First-principles data

crystal; system; theory; remark; result
amorphous In-Ga-Zn oxide (In:Ga:Zn = 2:3:1); "O atom (bonded to 1 In, 1 Ga and 1 Zn; 3.99 Å from the defect) at an O vacancy (charge +2; the missing O was bonded to 2 In and 1 Ga; nearest metals In at 1.7 Å, Ga at 2.1 Å, In at 2.5 Å, Ga at 2.8 Å and Zn at 3.0 Å)"; r2SCAN; "not checked against measurements; a learned potential made the glass; includes a lasting rearrangement of the glass; without the cell's charged background, about 0.2 eV higher per unit of positive charge; with the core hole its sign may differ"; "initial-state ΔBE(O 1s) vs. the O mean in the defect-free film -0.20 eV; O 1s binding energy shift in the initial-state approximation, relative to the same atom without the defect -0.14 eV"
In-Ga-Zn oxide (amorphous, 1:4:1 metal atomic ratio); O atom (neighbours Ga at 1.82 Å (which has 4 O), Ga at 1.88 Å (5 O), Zn at 2.06 Å (5 O)), undefected host, quenched structure no. 8; r2SCAN; "not checked against measurements; a learned potential made the glass"; initial-state ΔBE(O 1s) vs. the O mean in the defect-free film -0.30 eV
amorphous GaZnO_x (Ga/Zn = 5/1); "O atom (bonded to 2 Ga and 1 Zn; 3.73 Å from the defect) at an O vacancy (charge 0; the missing O was bonded to 3 Ga; nearest metals Ga at 1.5 Å, Ga at 1.6 Å, Ga at 2.1 Å, Ga at 3.6 Å and Ga at 3.7 Å)"; r2SCAN; "not checked against measurements; a learned potential made the glass; with the core hole its sign may differ"; "initial-state ΔBE(O 1s) vs. the O mean in the defect-free film -0.03 eV; O 1s binding energy shift in the initial-state approximation, relative to the same atom without the defect -0.03 eV"
amorphous InZnO_x (In/Zn = 1/2); "O atom (bonded to 2 In and 2 Zn; 3.64 Å from the defect) at interstitial H (charge -1; as H on metal; nearest metals Zn at 1.6 Å, Zn at 1.7 Å, In at 2.8 Å, Zn at 2.8 Å and Zn at 3.3 Å)"; r2SCAN; "not checked against measurements; a learned potential made the glass; usually not the lowest form at this charge; without the cell's charged background, about 0.2 eV higher per unit of positive charge; with the core hole its sign may differ"; "initial-state ΔBE(O 1s) vs. the O mean in the defect-free film -0.14 eV; O 1s binding energy shift in the initial-state approximation, relative to the same atom without the defect -0.18 eV"
amorphous Ga-Zn oxide (Ga:Zn = 2:1); "O atom (bonded to 2 Ga and 1 Zn; 2.55 Å from the defect) at an O vacancy holding two H (charge 0; as two H on metals; the missing O was bonded to 2 Ga and 2 Zn; nearest metals Ga at 2.2 Å, Ga at 2.4 Å, Zn at 2.5 Å, Zn at 2.6 Å and Ga at 3.6 Å)"; r2SCAN; "not checked against measurements; a learned potential made the glass; with the core hole its sign may differ"; "initial-state ΔBE(O 1s) vs. the O mean in the defect-free film -0.01 eV; O 1s binding energy shift in the initial-state approximation, relative to the same atom without the defect -0.04 eV"
amorphous InGaO_x (In/Ga = 2/1); "O atom (neighbours Ga at 1.88 Å (which has 4 O), In at 2.22 Å (5 O), In at 2.26 Å (5 O); 3.93 Å from the defect) at an O vacancy holding one H (charge +1; as H on metal; the missing O was bonded to 4 In; nearest metals In at 2.0 Å, In at 2.3 Å, In at 2.4 Å, In at 2.5 Å and In at 3.3 Å)"; r2SCAN; "not checked against measurements; a learned potential made the glass; includes a lasting rearrangement of the glass; without the cell's charged background, about 0.2 eV higher per unit of positive charge; with the core hole its sign may differ"; "initial-state ΔBE(O 1s) vs. the O mean in the defect-free film -0.12 eV; O 1s binding energy shift in the initial-state approximation, relative to the same atom without the defect -0.43 eV"
amorphous InGaO_x (In/Ga = 3/1); "O atom (bonded to 1 In and 2 Ga; 3.21 Å from the defect) at an O vacancy (charge 0; the missing O was bonded to 3 In; nearest metals In at 1.6 Å, In at 2.2 Å, In at 2.6 Å, In at 2.8 Å and Ga at 3.0 Å)"; r2SCAN; "not checked against measurements; a learned potential made the glass; with the core hole its sign may differ"; "initial-state ΔBE(O 1s) vs. the O mean in the defect-free film 0.33 eV; O 1s binding energy shift in the initial-state approximation, relative to the same atom without the defect -0.28 eV"
amorphous InZnO_x (In/Zn = 1/1); "O atom (bonded to 3 In and 1 Zn; 3.11 Å from the defect) at an O vacancy holding one H (charge +1; as H on metal; the missing O was bonded to 3 In and 1 Zn; nearest metals Zn at 1.8 Å, In at 2.2 Å, In at 2.3 Å, In at 2.8 Å and In at 2.9 Å)"; r2SCAN; "not checked against measurements; a learned potential made the glass; without the cell's charged background, about 0.2 eV higher per unit of positive charge; with the core hole its sign may differ"; "initial-state ΔBE(O 1s) vs. the O mean in the defect-free film 0.37 eV; O 1s binding energy shift in the initial-state approximation, relative to the same atom without the defect 0.04 eV"
amorphous Ga-Zn oxide (Ga:Zn = 1:5); "O atom (bonded to 2 Ga and 1 Zn; 3.05 Å from the defect) at interstitial H (charge +1; as a hydroxyl; nearest metals Zn at 2.4 Å, Ga at 2.5 Å, Zn at 2.6 Å, Ga at 2.6 Å and Zn at 2.8 Å)"; r2SCAN; "not checked against measurements; a learned potential made the glass; without the cell's charged background, about 0.2 eV higher per unit of positive charge; with the core hole its sign may differ"; "initial-state ΔBE(O 1s) vs. the O mean in the defect-free film 0.78 eV; O 1s binding energy shift in the initial-state approximation, relative to the same atom without the defect 0.15 eV"
amorphous InGaO_x (In/Ga = 1/1); "O atom (bonded to 1 In and 2 Ga; 3.72 Å from the defect) (the higher in shift of 2 such) at interstitial H (charge -1; as a hydroxyl; nearest metals In at 2.4 Å, Ga at 2.6 Å, In at 2.8 Å, Ga at 3.1 Å and Ga at 3.3 Å)"; r2SCAN; "not checked against measurements; a learned potential made the glass; metals trap two of the electrons, and in HSE06 such forms are almost never as stable as charge +1; without the cell's charged background, about 0.2 eV higher per unit of positive charge; with the core hole its sign may differ"; "initial-state ΔBE(O 1s) vs. the O mean in the defect-free film 0.33 eV; O 1s binding energy shift in the initial-state approximation, relative to the same atom without the defect 0.09 eV"
amorphous GaZnO_x (Ga/Zn = 1/1); "O atom (bonded to 2 Ga and 1 Zn; 2.85 Å from the defect) at an O vacancy (charge +2; the missing O was bonded to 2 Ga and 1 Zn; nearest metals Ga at 1.7 Å, Ga at 2.0 Å, Zn at 2.3 Å, Ga at 2.6 Å and Ga at 2.7 Å)"; r2SCAN; "not checked against measurements; a learned potential made the glass; without the cell's charged background, about 0.2 eV higher per unit of positive charge; with the core hole its sign may differ"; "initial-state ΔBE(O 1s) vs. the O mean in the defect-free film 0.73 eV; O 1s binding energy shift in the initial-state approximation, relative to the same atom without the defect 0.31 eV"
amorphous InGaO_x (In/Ga = 1/2); "O atom (bonded to 2 In and 1 Ga; 2.75 Å from the defect) at an O vacancy holding one H (charge +1; as H on metal; the missing O was bonded to 1 In and 2 Ga; nearest metals Ga at 1.9 Å, In at 2.3 Å, Ga at 2.5 Å, Ga at 2.8 Å and Ga at 3.5 Å)"; r2SCAN; "not checked against measurements; a learned potential made the glass; without the cell's charged background, about 0.2 eV higher per unit of positive charge; with the core hole its sign may differ"; "initial-state ΔBE(O 1s) vs. the O mean in the defect-free film -0.46 eV; O 1s binding energy shift in the initial-state approximation, relative to the same atom without the defect 0.22 eV"
amorphous InZnO_x (In/Zn = 1/3); "O atom (bonded to 2 In and 2 Zn; 3.92 Å from the defect) at an O vacancy holding one H (charge -1; as H on metal; the missing O was bonded to 3 In and 1 Zn; nearest metals In at 1.6 Å, In at 2.0 Å, Zn at 2.3 Å, In at 2.7 Å and In at 3.6 Å)"; r2SCAN; "not checked against measurements; a learned potential made the glass; it may ionize in a larger cell; metals trap two of the electrons, and in HSE06 such forms are almost never as stable as charge +1; without the cell's charged background, about 0.2 eV higher per unit of positive charge; with the core hole its sign may differ"; "initial-state ΔBE(O 1s) vs. the O mean in the defect-free film -0.11 eV; O 1s binding energy shift in the initial-state approximation, relative to the same atom without the defect -0.27 eV"
In-Ga-Zn oxide (amorphous, 2:1:3 metal atomic ratio); "O atom (bonded to 3 In and 2 Zn; to 3 In and 1 Zn without the defect; 2.75 Å from the defect) at an O vacancy (charge 0; the missing O was bonded to 2 In and 2 Zn; nearest metals Zn at 1.4 Å, In at 1.8 Å, Zn at 1.9 Å, In at 2.5 Å and In at 3.5 Å)"; r2SCAN; "not checked against measurements; a learned potential made the glass; with the core hole its sign may differ"; "initial-state ΔBE(O 1s) vs. the O mean in the defect-free film -0.07 eV; O 1s binding energy shift in the initial-state approximation, relative to the same atom without the defect 0.09 eV"
amorphous In-Zn oxide (In:Zn = 2:1); "O atom (bonded to 3 In; 2.71 Å from the defect) at interstitial H (charge -1; as H on metal; nearest metals In at 1.9 Å, In at 2.0 Å, Zn at 2.9 Å, In at 3.1 Å and In at 3.1 Å)"; r2SCAN; "not checked against measurements; a learned potential made the glass; usually not the lowest form at this charge; without the cell's charged background, about 0.2 eV higher per unit of positive charge; with the core hole its sign may differ"; "initial-state ΔBE(O 1s) vs. the O mean in the defect-free film 0.00 eV; O 1s binding energy shift in the initial-state approximation, relative to the same atom without the defect -0.01 eV"
amorphous InGaZnO4 of low density (5.24 g/cm³); O vacancy (charge 0); r2SCAN; "not checked against measurements; a learned potential made the glass; with the core hole its sign may differ; some sites aren't minima in HSE06; some sites include a lasting rearrangement of the glass"; "average over 33 defect sites of the mean initial-state O 1s core-level binding-energy shift of O atoms within 4 Å of the defect, relative to the same atoms without the defect -0.02 eV; initial-state chemical shift of the O 1s binding energy (average for neighbouring O atoms up to 4 Å from the defect, relative to their own defect-free values, lower end of the range over 33 sites) -0.27 eV; initial-state ΔEB(O 1s) (mean for the defect's O neighbors within 4 Å, referenced to the same atoms in the defect-free cell, highest of 33 sites) 0.14 eV; O 1s initial-state core-level shift, 1σ across 33 sites, per-site mean over O within 4 Å of the defect, relative to the same atoms without the defect 0.11 eV"
amorphous InZnO_x (In/Zn = 1/5); "O atom (bonded to 1 In and 3 Zn; 3.60 Å from the defect) at interstitial H (charge +1; as a hydroxyl; nearest metals Zn at 2.2 Å, Zn at 2.4 Å, Zn at 2.4 Å, Zn at 2.7 Å and In at 2.7 Å)"; r2SCAN; "not checked against measurements; a learned potential made the glass; includes a lasting rearrangement of the glass; without the cell's charged background, about 0.2 eV higher per unit of positive charge; with the core hole its sign may differ"; "initial-state ΔBE(O 1s) vs. the O mean in the defect-free film 0.30 eV; O 1s binding energy shift in the initial-state approximation, relative to the same atom without the defect 0.23 eV"